ordered In0.25Ga0.25Al0.5N (11-20) surface (P3m1), film thickness 4.8 Å by PBEsol => IP 5.36 eV